Simulation summary

## tungsten mononitride (Pm-3m), substitutional Be impurity at the W site, chemical potentials bounded by the elemental phases or spontaneous vacancy formation, competing compounds not considered
PBEsol on r2SCAN geometries results
remark: not checked against measurements
solution energy (W-rich, Be from bulk Be): 2.11 eV
solution energy (N-rich, Be from bulk Be): 1.01 eV

## amorphous Ga-Zn oxide (Ga:Zn = 5:1), Ga atom (bonded to 5 O; 3.54 Å from the defect) at an O vacancy (charge 0; the missing O was bonded to 3 Ga and 1 Zn; nearest metals Ga at 1.4 Å, Ga at 1.8 Å, Zn at 2.6 Å, Ga at 2.8 Å and Ga at 3.5 Å)
r2SCAN results
remark: such values missed their lab check; a learned potential made the glass; includes a lasting rearrangement of the glass
quadrupole coupling C_Q of ⁷¹Ga: 20.9 MHz
field-gradient asymmetry η: 0.88

## a regular Hf-O bond near the interface of amorphous HfO2 on amorphous SiO2, 0.9 Å into the amorphous HfO2 from interface 2, total charge 0, reaction: Hf-O + H2 → Hf-H + H-O
HISS + transition-state theory with a kT/h prefactor results
remark: one path at one site in one model; the bonds that change differ from those named; not checked against measurements
log10 of the zero-point-corrected forward rate per second (at 125 °C): -5.6
log10 of the zero-point-corrected forward rate per second (at 400 °C): 2.2
log10 of the zero-point-corrected reverse rate per second (at 125 °C): 6.9
log10 of the zero-point-corrected reverse rate per second (at 400 °C): 9.6

## SiO2 on polar 4H-SiC surfaces, added F atom (bonded to 1 Si at 1.60 Å; 1.1 Å into the amorphous SiO2 from the interface at the Si face (0001) of 4H-SiC) at an O vacancy with added F (charge 0; spin moment 1 μB; 1.0 Å into the amorphous SiO2 from the interface at the Si face (0001) of 4H-SiC) in a stack
PBEsol ΔSCF on HSE06 geometries results
remark: atoms' shifts narrowly missed their lab check; one small model of the interface; the mean of any spin-split line
core-level F 1s binding energy (from the valence band maximum of 4H-SiC, calibrated to one measured line): 686.02 eV

## the product complex of the gas-phase ligand exchange WO(CH3)F3 + Al(CH3)3 → WO(CH3)2F2 + Al(CH3)2F, singlet
ωB97X-V results
W-F distance (bond that the reaction breaks): 2.20 Å
W-F Mayer bond order (bond that the reaction breaks): 0.33
Al-C distance (bond that the reaction breaks): 3.37 Å
Al-C Mayer bond order (bond that the reaction breaks): 0.00
W-C distance (bond that the reaction forms): 2.12 Å
W-C Mayer bond order (bond that the reaction forms): 1.10

## rhombohedral barium titanate, P at an interstitial site
G₀W₀@r2SCAN + r2SCAN relaxation energies results
remark: a lower state may be missing; an unsure finite-size correction; the host's gap is unsure; not converged with the cell's size; not checked against measurements
transition level above valence band (+5/+3): 1.39 eV

## tantalum nitride (P-6m2), substitutional Ir impurity at the N site, chemical potentials bounded by the elemental phases or spontaneous vacancy formation, competing compounds not considered
RPBE on r2SCAN geometries results
remark: not checked against measurements
solution energy (Ta-rich, Ir from bulk Ir): 7.36 eV
solution energy (N-rich, Ir from bulk Ir): 9.25 eV

## zinc-blende ZnSe (F-43m), Cl on Se's site next to interstitial H, in its lowest form at each charge
HSE06 results
remark: not checked against measurements
change in formation energy at a hydrostatic volume change of -1.5% (charge 0): 29 meV
change in formation energy at a hydrostatic volume change of +1.5% (charge 0): -32 meV
change in formation energy at -2% biaxial strain in the (001) plane in the most favourable orientation (charge 0): -105 meV
change in formation energy at +2% biaxial strain in the (001) plane in the most favourable orientation (charge 0): -98 meV
change in formation energy at -1% strain under uniaxial stress along [110] in the most favourable orientation (charge 0): -53 meV
change in formation energy at +1% strain under uniaxial stress along [110] in the most favourable orientation (charge 0): -29 meV

## a-SiO2 terminated by OH at an areal density of 4.1 nm⁻², band of the twist of CH2 bonded to C and N (mixed with the rock of CH3 bonded to C; the lower in wavenumber of 2 such; one mode per cell) at the reacting site before the step O-H* + (O)2Hf(NEtMe)2* → (O)3Hf(NEtMe)* + HNEtMe (earlier: Hf(NEtMe)4 binds at O-H and loses NEtMe as HNEtMe, then the grafted group loses NEtMe as HNEtMe to another O-H), cell covering 1.5 square nanometres
rev-vdW-DF2 results
remark: not checked against measurements; one small patch, and a learned potential made the glass
infrared intensity (per cell, field normal to the surface): 0.4 km/mol

## polar orthorhombic (Pca21) Hf0.5Zr0.5O2 with Sr on 3.12% of the cation sites and compensating vacancies on 1.56% of the O sites, (111) epitaxial film, biaxial strain of -1%, alloy modelled by one Zr16Hf15SrO63 SQS, spatially uniform switching where the spacer layers turn polar and the polar layers turn into spacers
r2SCAN results
remark: not checked against measurements
switching barrier: 53.5 meV per formula unit
energy of the reversed state relative to the start, with the dopants left in place: 23.7 meV per formula unit
spontaneous polarization (half the charge switched along c): 48.6 μC/cm²

## pyridine adsorbed on bare ZrN(100), coverage 0.73 per nm², intact
vdW-DF2 results
remark: the same calculation in r2SCAN+rVV10 missed its lab check
adsorption energy (negative if bound): -1.48 eV

## SiHCl3* ⟶ SiHCl2* + Cl* on a 5.1 nm⁻² F-precovered, Si-terminated IrSi(011) surface (b < a < c), 1.57 nm² of surface per periodic cell
RPBE//rev-vdW-DF2 results
remark: the saddle has no imaginary mode on a rigid slab; the saddle is mainly another motion than the bond's breaking
reverse activation barrier from the separately adsorbed products: 1.37 eV
energy of the transition state relative to the gas-phase reactant: 2.04 eV

## wurtzite AlN (P63mc), Os on Al's site, net spin 1 μB at charge 0 and 2 μB at charge -1
HISS results
remark: such values missed their lab check
emission width at 0 K (electron capture at charge 0): 0.54 eV
emission width at 0 K (hole capture at charge -1): 0.54 eV

## α-alumina (R-3c), substitutional Co impurity at the Al site, μ_tot(q = -1) = 3 μB, μ_tot(q = -2) = 2 μB
DD-r2SCAN results
mass-weighted displacement ΔQ between the charge states (-1/-2): 1.10 amu^½ Å
largest displacement of an atom between the charge states (-1/-2): 0.07 Å

## surface reaction CH3CH(CH3)OH* → CH3CH(CH2)OH* + H* over Mo(110) in the presence of 2.3 adsorbed acac groups per nm², 1.75 nm² cell, acac: acetylacetonate
rev-vdW-DF2 results
remark: the layer has a lower arrangement that the search missed
C-H distance in the transition state (breaking bond): 1.48 Å
magnitude of the transition state's imaginary frequency (rigid slab): 1082 cm-1
net Bader charge on the adsorbate in the transition state: -0.40 e
zero-point correction to the forward barrier: -0.18 eV

## Sc/W co-doped tetragonal ZrO2 (P42/nmc) with 6.25% Sc and 3.12% W on the cation sites, cell and ions relaxed to zero stress, single Zr29Sc2WO64 SQS cell
LDA results
remark: the same calculation in r2SCAN+rVV10 missed its lab check
energy relative to the polar Pca21 phase: 9.8 meV per formula unit

## bixbyite indium oxide, substitutional Au impurity at the In site, S6 site of the In sublattice, no net charge, 1x10^20 defects per cm^3
HSE06 (partly with r2SCAN force constants) + T-matrix and Boltzmann transport results
remark: the same calculation in r2SCAN missed its lab check
mean phonon-defect scattering rate from the force-constant change alone (0.5 THz): 0.025 ns⁻¹
mean phonon-defect scattering rate from the force-constant change alone (1 THz): 0.33 ns⁻¹
mean phonon-defect scattering rate from the force-constant change alone (1.5 THz): 1.4 ns⁻¹
mean phonon-defect scattering rate from the force-constant change alone (2 THz): 4.4 ns⁻¹
mean phonon-defect scattering rate from the force-constant change alone (3 THz): 26 ns⁻¹
mean phonon-defect scattering rate from the force-constant change alone (4 THz): 48 ns⁻¹

## T-phase (P4mm) PbZr0.5Ti0.5O3 (001) layer between two grounded Ag (001) contacts, 16 cation planes thick, ending in (Zr,Ti)O2 below and PbO above, ordered alloy, fcc Ag strained to fit the film, single domain, polarized toward the top interface, at the interface that the polarization points away from
r2SCAN+rVV10 results
remark: not checked against measurements
areal density of contacts from the film's O to the electrode's Ag: 12.6 per nm²
shortest length of contacts from the film's O to the electrode's Ag: 2.21 Å
mean length of contacts from the film's O to the electrode's Ag: 2.21 Å
areal density of contacts from the film's Zr to the electrode's Ag: 12.6 per nm²
shortest length of contacts from the film's Zr to the electrode's Ag: 3.24 Å
mean length of contacts from the film's Zr to the electrode's Ag: 3.24 Å

## P6_3mc InN with a substitutional O_N concentration of 4.5×10²⁰ cm⁻³ (1.39% of N sites), periodic impurity array (q = 0), undoped r2SCAN latt. params., site sym. 3m
r2SCAN results
remark: not checked against measurements
mean nearest-neighbor distance of O: 2.233 Å
shortest nearest-neighbor distance of O: 2.230 Å
longest nearest-neighbor distance of O: 2.242 Å
displacement of O from the lattice site: 0.00 Å
mean nearest-neighbor distance of the replaced atom in the undoped host: 2.163 Å

## single W_ad on W-substituted Al(111) (top-layer W atomic fraction 0.25)
transition-state theory on r2SCAN+rVV10 results
remark: not checked against measurements; the adatom is partly embedded, or the surface buckles under it; the added element's arrangement is assumed; the prefactor is assumed, and may be tenfold off
rate per path of hopping in the easiest direction (25 °C): 1.1e-23 s⁻¹
rate per path of hopping in the easiest direction (100 °C): 2.1e-16 s⁻¹
rate per path of hopping in the easiest direction (250 °C): 4.6e-08 s⁻¹
rate per path of hopping in the easiest direction (400 °C): 0.0021 s⁻¹

## polar o-HfO2 co-doped with cation-site La (3.12%) and anion-site H (1.56%), σ = 0, Hf31LaO63H SQS (one configuration), monodomain, direction 1 = longest axis, direction 3 = +P defined from the fluorite structure
LDA results
remark: not checked against measurements
elastic constant C11: 413 GPa
elastic constant C22: 406 GPa
elastic constant C33: 390 GPa
elastic constant C23: 139 GPa
elastic constant C13: 131 GPa
elastic constant C12: 168 GPa

## a-In-Ga-O (In:Ga = 1:1) containing an O_i defect, at a site where it rests at charge 0 as a peroxide ion, with O bonded to Ga at 1.89 Å, In at 2.21 Å, and O bonded to In at 2.15 Å, Ga at 2.27 Å, In at 2.37 Å
HISS results
remark: a learned potential made the glass; not checked against measurements, and a related check on crystals missed; a single hole may be bound too weakly; one site in one model
transition level below conduction band (0/-1): 1.53 eV
transition level below conduction band (-1/-2): 1.71 eV
transition level above valence band (0/-1): 2.02 eV
transition level above valence band (-1/-2): 1.83 eV

## reaction SiI* + H* → HI* + Si* on Si-terminated TaSi2(10-12) precovered with 7.9 Si per nm², 1.53 nm² of surface per periodic cell
harmonic transition-state theory on RPBE//rev-vdW-DF2 results
remark: the surface itself rearranges
log10 of the forward rate constant in s⁻¹ (200 °C, per site at unit coverages): -0.2
log10 of the forward rate constant in s⁻¹ (300 °C, per site at unit coverages): 2.3
log10 of the forward rate constant in s⁻¹ (400 °C, per site at unit coverages): 4.0

## monoclinic hafnium oxide, W-Si pair (W_Hf–Si_Hf), total spin moment of 2 μB in the -2 charge state and 1 μB in the -3 charge state, with a metastable structure in the -2 charge state
r2SCAN results
remark: the pair isn't bound at some charges; one charge would lose its carrier to a band; the host also self-traps holes; such values missed their lab check
emission width at 0 K (hole capture at charge -3): 0.46 eV

## reconstructed clean C54-TiSi2(001) after adsorption of 0.6 S per nm², simulation cell with a 1.57 nm² cross-section parallel to the surface
rev-vdW-DF2//r2SCAN+rVV10 results
remark: a rebuilt layer, which a real surface needn't reach
work function: 4.62 eV
change in work function from the unmodified surface: 0.03 eV

## Al(acac)(CH3)2(a) → Al(CH3)2(a) + acac(a) on rhodium (100), acac: acetylacetonate
RPBE//rev-vdW-DF2 results
remark: this method puts whole depositions too far uphill
reaction energy (each species adsorbed separately): 0.61 eV

## gaseous SrCl2, name: strontium dichloride
binary-encounter-Bethe (BEB) theory on G0W0 levels//ωB97X-D3(BJ) results
remark: this method missed its lab check
peak total electron-impact ionization cross section: 11.6 Å²

## zinc blende GaN with Be on 4.17% of the cation sites and Zr on 4.17% of the cation sites, stress-free, one quasi-random Ga44Be2Zr2N48 cell
r2SCAN+rVV10 results
remark: not checked against measurements
energy relative to the wurtzite phase: 25.6 meV per formula unit

## acetylacetone (enol) adsorbed on GaN(0001), with H on three in four of the top Ga atoms, not dissociated, surface concentration 0.95E14 cm-2
r2SCAN+rVV10 results
remark: the slab has an unscreened polarization field; at best metastable, as a reacted form is lower in r2SCAN+rVV10; a bond of the surface opens
shortest bond from adsorbate O to surface Ga: 1.98 Å
largest change in C-O bond length on adsorption: 0.029 Å
largest change in O-H bond length on adsorption: -0.023 Å
largest change in C-C bond length on adsorption: -0.016 Å

## amorphous oxide of Ga and Zn in the atomic ratio 1:1, Ga atom (bonded to 4 O; 3.04 Å from the defect) at interstitial H (charge -1; as a hydroxyl; nearest metals Ga at 2.3 Å, Zn at 2.4 Å, Zn at 2.6 Å, Zn at 2.7 Å and Zn at 2.9 Å)
r2SCAN results
remark: not checked against measurements; a learned potential made the glass; metals trap two of the electrons; without the cell's charged background, about 0.2 eV higher per unit of positive charge; with the core hole its sign may differ
initial-state Ga 1s binding-energy shift (relative to its element's mean in the defect-free film): 0.04 eV
initial-state Ga 1s binding-energy shift (relative to the same atom without the defect): -0.39 eV

## InGaZnO4 (amorphous, OH coverage 6.9 nm⁻²), reaction O-H* + Sn(iPr)(NMe2)3 → O-Sn(iPr)(NMe2)2* + HNMe2 (first ligand exchange), calculated in a cell of 1.16 square nanometers
transition-state theory on HSE06-D3(BJ)//r2SCAN+rVV10 results
remark: r2SCAN+rVV10 missed its lab check on barriers; a barrierless path may exist; one patch of a glass that a learned potential made
log10 of the rate constant of crossing the barrier in s⁻¹ (from the adsorbed state, 100 °C): 10.8
log10 of the rate constant of crossing the barrier in s⁻¹ (from the adsorbed state, 200 °C): 11.2
log10 of the rate constant of crossing the barrier in s⁻¹ (from the adsorbed state, 300 °C): 11.5
log10 of the rate constant of crossing the barrier in s⁻¹ (from the adsorbed state, 400 °C): 11.8

## ScAl (Pm-3m), free-standing 0.24 nm thick (110) film, 1 atomic layer
RPBE on rescaled r2SCAN geometries results
remark: not checked against measurements; the relaxation wasn't fully converged
excess energy over the bulk crystal (0 K): 1.232 eV/atom
excess energy per nominal surface area (0 K): 1.20 J/m²